DFT results

* tetragonal CrLa2O6V (P4/mmm, #123): GGA-PBE heat of formation -2.77 eV/atom
* rhombohedral HgSSnTe (R3m, #160): GGA-PBEsol heat of formation -0.07 eV/atom
* tetragonal scandium thiophosphate (I-4, #82): PET-OMAD-S+D3(BJ) (machine-learned potential) heat of formation -0.93 eV/atom
* tetragonal NbO5Ta (I4mm, #107): GGA-PBE heat of formation -2.66 eV/atom
* WC-type molybdenum monocarbide: GGA-PBE heat of formation -0.20 eV/atom; vs measured: formation enthalpy -8.4 kJ/mol (simple hexagonal, 298 K)
* tetragonal CGeSn2 (P-4m2, #115): GGA-PBE heat of formation 0.63 eV/atom
* TaRuN2 (P-3m1): r2SCAN+D3(BJ)-ATM+SOC (remark: doubtful: it includes the strain energy of another functional's geometry) heat of formation -0.41 eV/atom
* tetragonal strontium tin oxide (I4/mcm, #140): GGA-PBE heat of formation -2.21 eV/atom
* titanium(III) chloride, nanosheet: SevenNet-l3i5 (machine-learned potential) heat of formation -1.64 eV/atom
* monoclinic C2N3Ti5 (C2/m, #12): GGA-PBE (remark: doubtful: it includes the strain energy of another functional's geometry) heat of formation -1.42 eV/atom
* ScCuZn (Cmcm): GGA-PBEsol heat of formation -0.32 eV/atom
* orthorhombic lithium nickel orthosilicate (Fmm2, #42): GGA-PBEsol heat of formation -2.05 eV/atom
* hexagonal molybdenum monophosphide (P63/mmc, #194): GGA-PBE heat of formation -0.65 eV/atom
* TiWGe (P-62m): DFT-LDA (remark: doubtful: it includes the strain energy of another functional's geometry) heat of formation -0.31 eV/atom
* tetragonal NBT (P4mm, #99): GGA-PBE (remark: doubtful: it includes the strain energy of another functional's geometry) heat of formation -2.37 eV/atom
* trigonal C2SiW (P3m1, #156): r²SCAN heat of formation 0.12 eV/atom
* Ga3Al3N5P (Cm): GGA-PBEsol heat of formation -0.79 eV/atom
* orthorhombic ordered NaCl0.6Br0.4 (Immm, #71): GGA-PBEsol heat of formation -1.78 eV/atom
* monoclinic ordered PdGe0.5Si0.5 (P21, #4): GGA-PBEsol heat of formation -0.43 eV/atom
* tetragonal BiPbScTe4 (I-4m2, #119): r²SCAN heat of formation -0.61 eV/atom
* Ca5OS4 (I4/mmm): PBE+D3 heat of formation -2.35 eV/atom
* rhombohedral ordered LiTa0.5Nb0.5O3 (R-3, #148): GGA-PBE (remark: doubtful: it includes the strain energy of another functional's geometry) heat of formation -2.65 eV/atom
* orthorhombic AgTa (Cmmm, #65): GGA-PBE heat of formation 0.35 eV/atom
* trigonal Co10IrNi (P3m1, #156): PET-OMat-S (machine-learned potential) heat of formation 0.03 eV/atom